Calculated properties

PBEsol gives Ba5SSe4 (space group Immm, orthorhombic) a lowest q = 0 optical phonon frequency ν_opt (minus sign if imaginary) of 49.47 cm^-1, a direction-averaged optical dielectric constant of 5.400 and an isotropically averaged refractive index n(λ → ∞) of 2.324.

PBEsol predicts that ScCu2 (space group P6/mmm, hexagonal) (lattice fixed to that of ScZn2) has an in-plane ρλ product of 7.984 10⁻¹⁶ Ω m² and a (ρλ)_c of 14.96 10⁻¹⁶ Ω m².

PBEsol predicts that LiZrPtIn (space group F-43m, cubic) has a static εr of 25.5.

TM predicts that YRhTe (space group F-43m) (-2.4% biaxial strain in the (111) plane) has an E(ε) − E(0) of 15.29 meV atom⁻¹ and a half-trace of the in-plane stress tensor (compression negative) of -4.598 GPa.

r2SCAN gives SiSn (space group Pmna) (remark: without LO-TO splitting) a highest phonon wavenumber at q = 0 (without LO–TO splitting) of 463 cm^-1.

LDA gives Cd3Hg2ZnS6 (space group P3m1) a theoretical direct band gap of 0.234 eV.

r2SCAN+D3(BJ) predicts that Ta2O5 (space group Cmmm, orthorhombic) (sheared by +4.5% between the [001] and [100] axes) has a lowest q = 0 optical phonon frequency ν_opt (minus sign if imaginary) of -32.06 cm^-1, a direction-averaged optical dielectric constant of 4.890 and an isotropically averaged refractive index n(λ → ∞) of 2.211. In the lab, unstrained Ta2O5 (phase not stated) shows an electronic permittivity of 4.84 (from refractive index squared) and a refractive index of 2.24 (single crystal, at 514.5 nm).

rigid-ion Morse (force field) gives Ca2Ti2SnO8 (space group C2/m, monoclinic) a Hill-averaged shear modulus GH of 49.37 GPa, a Young's modulus (Voigt–Reuss–Hill average) of 130.9 GPa, an isotropic Poisson ratio (VRH) of 0.325, a longitudinal acoustic velocity (polycrystalline average) of 6.811 km/s, an isotropic aggregate VS of 3.465 km/s and a θD from elastic constants of 490.1 K.